DFT results

compound & space group & case & method & remark & result \\
\hline
InBP2 & P-4m2 & - & PET-OMAD-S (machine-learned potential) & - & atomic volume 17.5 A^3/atom \\
Mg2GeSiO6 & R3 & - & mBJ & - & harmonic mean of the directional hole effective masses 2.708 mₑ \\
Hg2Zn3S4Se & R3m & - & DFT-PBEsol & - & mass density 6.000 g/cm^3; nearest-neighbor distance averaged over all atoms 2.397 angstrom; cell parameter a 3.961 angstrom; unit-cell edge length c 49.15 angstrom; ⟨d⟩ from the Hg site to its 4 NNs 2.514 angstrom \\
Pt4SSe4Te3 & P3m1 & (0001) biaxial strain, ε = +0.75% & PBE+D3(BJ) & doubtful: the average over energy may be far from the value at the Fermi level itself, and can even change the other way & electronic DOS in a window of about ±0.4 eV centered on the Fermi energy 0.322 states/eV per atom \\
Mg2PCl & R3m & - & vdW-DF-cx & - & atomic volume 25.8 A^3/atom \\
Si2N2O & Cmc21 & at 16 GPa & GW (G₀W₀@PBE) & - & theoretical E_g (direct) 8.355 eV \\
alpha-Sb2O3 & - & - & r²SCAN+D3(BJ) & - & m_e* 0.56 mₑ \\
ordered In0.4Ga0.6As & C2 & - & DFT-PBEsol & - & minimum distance from Ga to its nearest neighbors 2.452 angstrom; longest center-to-vertex distance in the Ga coordination polyhedron 2.470 angstrom \\